{"compound": "Ca5CuZn4", "space_group": "P4/mmm, #123", "method": "DFT-r2SCAN", "Bader volume averaged over Ca sites [Å^3]": 15.3, "Bader volume averaged over Cu sites [Å^3]": 31.1, "Bader volume averaged over Zn sites [Å^3]": 32.9}
{"compound": "ZrTi2PtN", "space_group": "P4/mmm", "method": "DFT-r2SCAN", "net magnetization [μ_B/atom]": 0.03}
{"compound": "MgTiRhGa", "space_group": "F-43m", "method": "DFT-r2SCAN", "electron density-of-states effective mass [m_0]": 3.6, "CB effective density of states at room temperature [cm⁻³]": 1.7e+20, "energy separation between the two lowest conduction bands [eV]": 0.36, "hole effective mass mh* [m_0]": 1.2, "mdh* [m_0]": 5.9, "effective DOS Nv (T = 300 K) [cm⁻³]": 3.6e+20}
{"compound": "Ru5V3", "space_group": "Cmmm, #65", "method": "DFT-r2SCAN", "shear modulus [GPa]": 117, "Young's modulus (Y) [GPa]": 308, "Poisson ratio": 0.32, "density [g/cm³]": 10.1, "bulk modulus under hydrostatic loading [GPa]": 282, "universal elastic anisotropy index": 0.77}
{"compound": "Ag2Au6Sn", "space_group": "C2/m", "method": "DFT-r2SCAN", "occupation n_5p per Sn atom": 2.9, "Sn 5p-band center vs. EF (occupied states) [eV]": -4.27}
{"compound": "BaBeLa2O5", "space_group": "P21/c, #14", "method": "r²SCAN shifted to the HSE06 gap", "direct-transition absorption onset at α = 1 × 10⁴ cm⁻¹ [eV]": 5.76, "calculated absorption onset energy minus bandgap [eV]": 0.36, "direct-transition absorption onset at α = 10 × 10⁴ cm⁻¹ [eV]": 6.17, "direct optical absorption coefficient α at λ = 589 nm [per μm]": 0.00, "ideal solar cell efficiency for a 0.5 μm thick absorber with direct absorption only [%]": 0.0}
{"compound": "LaCrFeC2", "space_group": "I-4m2", "method": "DFT-r2SCAN", "optical reflectivity R at 450 nm [%]": 43, "optical reflectivity R at 550 nm [%]": 45, "optical reflectivity R at 633 nm [%]": 53, "optical reflectivity R at 650 nm [%]": 53}
{"compound": "Co4Ir2NiRh", "space_group": "P4/mmm, #123", "method": "DFT-r2SCAN", "optical reflectivity R at 450 nm [%]": 62, "optical reflectivity R at 550 nm [%]": 64, "optical reflectivity R at 633 nm [%]": 67, "optical reflectivity R at 650 nm [%]": 68}